Sr3Al2SnO9 (space group P-3m1, #164), neutral Sr vacancy (V_Sr) (site 2 of 2), supercell size: 45 atoms by r2SCAN-L -> electronic density of states near the Fermi level (within about 0.4 eV) 0.707 states/eV per atom
Ag6Cu3AlIn2 (space group C2/m, #12) by r2SCAN -> average volume per atom 16 Å³ per atom
Mg2Zn3SSe4 (space group R3m, #160), Bi-on-Mg substitution (Bi_Mg) (site 2 of 2), site fraction 1/8 by r2SCAN -> net μ_spin per cell 1 Bohr magnetons, largest atomic spin magnetic moment 0.322 Bohr magnetons
Ba4CaTe5 (space group R-3m, #166), (11-20) slab, d_slab = 4.8 Å by HISS -> ionization energy 5.1 eV
Co2Pt3Cu (space group P4/mmm, #123), (101) slab, d_slab = 10.4 Å by HSE06 -> total magnetic moment per atom 0.9 μB/atom
InAl2NP2 (space group Imm2), (100) surface, 3.8 Å film by LDA -> ionization energy 6.0 eV
AgCu2I4 (space group C2) by PBEsol -> average volume per atom 30 Å³ per atom
Li3Al2GaO6 (space group C2/m) by LDA (remark: doubtful: it includes the strain energy of another functional's geometry) -> E_f -2.8 eV/atom
Zn3Ta2O8 (space group C2/c, #15), Au-on-Zn substitution (Au_Zn) (site 2 of 2), site fraction 1/6 by SevenNet-0 (machine-learned potential) -> substitutional energy 3.8 eV
Ti2Ru3Ga (space group P-3m1, #164), (10-10) slab, d_slab = 11.1 Å by MS-B86bl (remark: doubtful: it includes the strain energy of another functional's geometry) -> surface energy per unit area 2.7 J/m²
Mg2Ir2Si (space group P4/mbm, #127), (100) slab, d_slab = 12.2 Å by rev-vdW-DF2 -> electron work function 4.2 eV
LaZnAsN (space group P63mc, #186), (11-20) slab, d_slab = 8.0 Å by r2SCAN -> average nearest-neighbor distance 2.116 Å, extent of the slab's atomic coordinates along the surface normal 6.139 Å, smallest interatomic separation 1.872 Å
Ga2BP3 (space group P3m1), neutral Ga vacancy (site 4 of 4), 48-atom cell by DD-r2SCANH (remark: doubtful: the moment doesn't fit the electron count, so bands are partly filled on this k-mesh) -> calculated occupied-unoccupied gap 0.000 eV, net μ_spin per cell 1.999 Bohr magnetons, largest atomic spin magnetic moment 0.367 Bohr magnetons
MgZr6Bi2 (space group P-62m), (10-10) surface, 6.7 Å film by LDA (remark: doubtful: it includes the strain energy of another functional's geometry) -> surface energy per unit area 1.6 J/m²
CaCuAs (space group P-6m2, #187), (11-20) slab, d_slab = 4.1 Å by r2SCAN -> average nearest-neighbor distance 2.476 Å, extent of the slab's atomic coordinates along the surface normal 1.965 Å, smallest interatomic separation 2.280 Å
Rh3NiPt3 (space group Cmcm, #63) by PET-OMat-S (machine-learned potential) -> average volume per atom 14 Å³ per atom
V5GaAl2 (space group I4/mmm, #139), (100) slab, d_slab = 9.1 Å by LDA (remark: doubtful: it includes the strain energy of another functional's geometry) -> surface energy per unit area 2.3 J/m²
Ta3Nb5 (space group P4/mmm, #123) by r2SCAN -> unit cell dimension a 3.302 Å, length of lattice vector c 13.22 Å
Ag2CuSnTe4 (space group I-42m, #121), (100) slab, d_slab = 6.1 Å by HISS -> calculated VBM–CBM gap 0.0 eV
Ca4GeS5, (100) film, about 9 Å thick (on the ordered crystal's own axes), with Cd for the outermost Ca by BLYP -> CBM depth below vacuum 3.6 eV
RbLiZnO2 (space group C2/m, #12), Mg-on-Zn substitution (Mg_Zn), site fraction 1/6 by HSE06 -> substitutional energy -2.0 eV
Sr3Pd4Sb4 (space group Pmmm, #47), neutral Sr vacancy (V_Sr) (12-fold site), 33-atom supercell, referenced to the pure elements by r2SCAN+SOC (remark: doubtful: it includes the strain energy of another functional's geometry) -> formation energy 3.9 eV
ruthenium(IV) oxide (RuO2) (space group P42/mnm, #136) by LAK -> electronic density of states near the Fermi level (within about 0.4 eV) 0.558 states/eV per atom
W4Mo5 (space group I4/mmm) by PET-OMAD-S (machine-learned potential) -> E_f 0.0 eV/atom
Al4N3P (space group Pm, #6), O-on-N substitution (O_N) (site 2 of 3), site fraction 1/12 by SevenNet-0 (machine-learned potential) -> substitutional energy -1.9 eV
Cd2SSe (space group R3m, #160), neutral Cd vacancy (V_Cd) (site 4 of 8), supercell size: 48 atoms by r2SCAN -> average outward displacement of the defect's nearest neighbors -0.196 Å, maximum atomic displacement in the host lattice 0.222 Å
MgYGe (space group I4/mmm, #139), (001) slab, d_slab = 22.7 Å by HSE06 -> electron work function 3.0 eV
YbZnSn (space group P63mc, #186) by r2SCAN (remark: doubtful) -> electronic density of states near the Fermi level (within about 0.2 eV) 1.703 states/eV per atom
AgBSe2 (space group P-1, #2), two-dimensional crystal, 2 ML by v2-sregTM -> directional harmonic mean hole mass ⟨1/m_h*⟩⁻¹ 1.847 m_e
CsRbTe3 (space group Cmc21, #36), (110) slab, d_slab = 20.5 Å by HSE06 -> CBM depth below vacuum 2.9 eV
MnFe4 (space group P-1, #2) by MACE-MPA-0 (machine-learned potential) -> average volume per atom 12 Å³ per atom
AgZn2BO4 (space group I-42m, #121), (100) slab, d_slab = 11.8 Å by MACE-MPA-0 (machine-learned potential) -> surface energy per unit area 1.2 J/m²